DFT results

Formula, Symmetry, System, Functional, Remark, Work function [eV]
Tl3Yb, -, "(111) thin film, around 8 Å in thickness", DFT-r2SCAN, -, 3.63
AuMgPdY, -, "(110) thin film, thickness ≈ 12 Å, Cu substituted for the outermost Au", DFT-PBEsol, -, 3.35
C2PSnTi4, No. 187, "(11-20) surface, film thickness 4.7 Å", DFT (LDA), -, 4.14
LaO3, No. 63, "(001) surface, film thickness 10.4 Å", r²SCAN+D3(BJ)-ATM, -, 4.01
InNi2Sn2, No. 59, "(100) surface, film thickness 4.4 Å", r²SCAN+rVV10, -, 4.50
PdTe5, No. 10, "(100) surface, film thickness 10.2 Å", DFT-r2SCAN, -, 4.85
HfTiN2, I41/amd, "(001) surface, 8.7 Å film", r²SCAN+rVV10, -, 2.23
CuNiTa, No. 187, "(11-20) surface, film thickness 8.3 Å", WC, -, 4.62
AgBrCl, No. 11, "nanosheet, layer number N = 1", HSE12s+SOC, -, 7.11
Mo2NbW, No. 216, "(110) surface, film thickness 4.5 Å", DFT-PBEsol, -, 4.45
CrV, No. 74, "(001) surface, film thickness 8.3 Å", DFT-PBEsol, -, 4.96
GeNb4Se8, No. 216, "(001) surface, film thickness 10.4 Å", DFT-PBEsol, -, 4.73
Bi2In3SbTe9, -, "neutral Bi vacancy in a sheet, periodic cell with 30 atoms", DFT-HSE06, doubtful, 4.74
IrLa3, No. 62, "(100) surface, film thickness 7.3 Å", DFT-PBEsol, -, 2.96
Ba2Bi2O2Te3, No. 12, "(010) surface, film thickness 6.5 Å", DFT-HSE06, doubtful, 4.14
PdF4, Cmce, "sheet, 1 layer", MS1, -, 9.45
AlFe2Zn, No. 119, "(100) surface, film thickness 3.6 Å", DFT-HSE06, -, 3.80
B2BaIrRh, No. 119, "(100) surface, film thickness 5.8 Å", MS-B86bl, -, 3.62
Ag2CrO2, -, "(10-10) thin film, thickness ≈ 10 Å, Cu substituted for the outermost Ag", DFT-HSE06, -, 4.92
SrOs2O6, P-31m, "(10-11) surface, 10.2 Å film", DFT-r2SCAN, -, 4.52
AuNiSb, No. 216, "(110) surface, film thickness 10.6 Å", DFT-r2SCAN, -, 4.87
Si2Ta2Ti, No. 127, "(100) surface, film thickness 6.6 Å", DFT-PBEsol, -, 4.37
Sc4RuCo, I422, "(100) surface, 6.3 Å film", DFT-r2SCAN, -, 2.76
AuBi2Pd3Sb6, No. 148, "(0001) surface, film thickness 11.1 Å", DFT-HSE06, -, 4.24
TiV3, No. 129, "(100) surface, film thickness 7.5 Å", DFT-PBEsol, -, 3.64
SrNiGa3, I4mm, "(100) surface, 6.4 Å film", r²SCAN+rVV10, -, 3.74
VGe2, P6222, "(11-20) surface, 4.0 Å film", DFT-PBEsol, -, 4.55
Al6Cu3Sr2, No. 189, "(10-10) surface, film thickness 20.1 Å", HSEsol+SOC, -, 2.94
C2OTi6, No. 136, "(001) surface, film thickness 18.3 Å", DFT-PBEsol, -, 3.27
Ca6PdAu5, Cmmm, "(010) surface, 7.5 Å film", DFT-HSE06, -, 2.88
In2Rh, No. 189, "(10-10) surface, film thickness 6.4 Å", DFT-PBEsol, -, 4.41
UMn4P2, P42/mnm, "(001) surface, 8.9 Å film", DFT-PBEsol, doubtful, 4.08